compound & space group & case & method & remark & result \\
\hline
FePt$_{3}$Ga & C2/c, no. 15 & (100)-oriented surface, 6.5 Å film & PBEsol & doubtful & spin polarisation near the Fermi level -25.53 % \\
KLi$_{2}$F$_{3}$ & I4/mmm, no. 139 & - & HSE06 & - & theoretical band gap 9.12 eV \\
Ga4P2AsSb & P-4m2 & - & r2SCAN & - & lattice constant a 4.011 Å; lattice constant c 11.36 Å \\
c-boron monoarsenide & - & Ni dopant on a B site, 1 in 27 & OFR2 & doubtful & net spin moment of the cell 0.183 μB; largest spin moment on one atom 0.072 μB \\
Ta$_{2}$Mo & P$\bar{3}$m1, no. 164 & neutral interstitial C, 36-atom cell, Ta-rich & HSE06 & doubtful: it includes the strain energy of another functional's geometry & formation energy -0.93 eV \\
Au$_{12}$In$_{3}$Bi & Amm2, no. 38 & - & OFR2 & - & density of states within about 0.4 eV of the Fermi level 0.287 states/eV per atom \\
In$_{3}$Al$_{2}$GaAs$_{3}$Sb$_{3}$ & P31m, no. 157 & - & HSE06 & - & theoretical band gap 0.60 eV \\
Rh$_{3}$Ni & Pmmm, no. 47 & (110)-oriented surface, 4.3 Å film & HSEsol & - & density of states within about 0.2 eV of the Fermi level 0.509 states/eV per atom; spin polarisation near the Fermi level -47.35 %; largest spin moment on one atom 1.339 μB \\
Sc$_{5}$As$_{4}$Se & I4/m, no. 87 & neutral interstitial Sc, 30-atom cell & r2SCAN+SOC & - & density of states within about 0.4 eV of the Fermi level 0.429 states/eV per atom \\
SmTlS$_{2}$ & R$\bar{3}$m, no. 166 & Bi dopant on a Sm site, 1 in 7 & r2SCAN & doubtful: it includes the strain energy of another functional's geometry & substitution energy 2.78 eV \\
YScIn$_{2}$N$_{4}$ & P2/m, no. 10 & Ti dopant on a Sc site, 1 in 4 & r2SCAN & doubtful & substitution energy 1.79 eV \\
ZrCo$_{2}$Zn & P4/mmm, no. 123 & Mg dopant on a Zn site, 1 in 8 & HSE06 & - & density of states within about 0.4 eV of the Fermi level 0.183 states/eV per atom \\
AuSnSbTe3 & P21/m & (010) surface, 6.4 Å film & mTASK & - & ionization potential 4.58 eV \\
RuRh$_{2}$Co & P4/mmm, no. 123 & (110)-oriented surface, 5.6 Å film & LDA & doubtful: it includes the strain energy of another functional's geometry & surface energy 3.18 J/m² \\
Cs4Fe2O5 & C2/c & - & HSE06 & not the ground state & theoretical widest gap near the Fermi level 2.852 eV; theoretical gap between filled and empty levels 2.852 eV; largest spin moment on one atom 3.862 μB \\
Ag$_{7}$Al$_{3}$ & Pmm2, no. 25 & - & r2SCAN+D3(BJ) & - & theoretical band gap 0.00 eV \\